DFT results

* LiAsSeS (space group #9): strained cells' levels (r²SCAN, without spin-orbit coupling) holes' deformation potential 3.3 eV
* Mg6SbPN2 (space group P4/mmm), temperature: 300, carriers: holes, doping: 19: r2SCAN meta-GGA holes' deformation potential 3.1 eV, electronic permittivity, as AMSET was given it 9.0
* 2H-NbLiS2, temperature: 300, bands: hse06, carriers: holes, doping: 19: strained cells' levels (r²SCAN, without spin-orbit coupling) holes' deformation potential 3.0 eV
* palladium chloride PdCl2 (space group #12), temperature: 300, bands: hse06, carriers: holes, doping: 19: strained cells' levels (r²SCAN, without spin-orbit coupling) holes' deformation potential 1.1 eV
* calcium oxide CaO (space group #194), temperature: 300, bands: hse06, carriers: holes, doping: 19: strained cells' levels (r²SCAN, without spin-orbit coupling) holes' deformation potential 2.9 eV
* PdGeS3 (space group #12), temperature: 300, bands: hse06, carriers: holes, doping: 19: strained cells' levels (r²SCAN, without spin-orbit coupling) holes' deformation potential 1.1 eV
* Mg2TeI2 (space group #166): strained cells' levels (r²SCAN, without spin-orbit coupling) holes' deformation potential 2.5 eV
* zinc beryllium iodide ZnBeI4 (space group #82), temperature: 300, bands: hse06, carriers: holes, doping: 19: strained cells' levels (r²SCAN, without spin-orbit coupling) holes' deformation potential 1.9 eV